Calculated properties

Within hybrid DFT (HSE06), PdSeCl [P-1] is found to have a computed least direct gap of 1.88 eV.
Na2WTcO6 [P-1, triclinic] was studied in r²SCAN+U, where its computed least direct gap equals 1.81 eV.
Lu3TaO4N2 [P21/c] was studied in hybrid DFT (HSE06), where its computed least direct gap equals 3.97 eV and its density equals 10.54 g/cm³.
Pb3(IO3)2F4 [C2/m, monoclinic] was studied in hybrid DFT (HSE06), where its computed least direct gap equals 4.84 eV.
Within hybrid DFT (HSE06), KBiF4 [I41/amd, tetragonal] is found to have a computed least direct gap of 6.22 eV.
RbInO2 [R-3m, rhombohedral] was studied in hybrid DFT (HSE06), where its computed least direct gap equals 3.80 eV.
Sc3PS2I2 [Immm, orthorhombic] was studied in hybrid DFT (HSE06), where its computed least direct gap equals 1.35 eV.
Within hybrid DFT (HSE06), SrPbCu2O4 [I4mm, tetragonal] is found to have a computed least direct gap of 1.63 eV.
CsAuBrCl2 [P4/mmm, tetragonal] was studied in hybrid DFT (HSE06), where its computed least direct gap equals 0.63 eV.
Within r²SCAN+U, Y2CrO4 [Immm, orthorhombic] is found to have a computed least direct gap of 2.60 eV.
Within DFT (PBE), Cs2NaInBi2 [Ibam] is found to have a computed least direct gap of 0.26 eV.
Within r²SCAN+rVV10, K2PdI6 [I4/mmm, tetragonal] is found to have a computed least direct gap of 0.54 eV.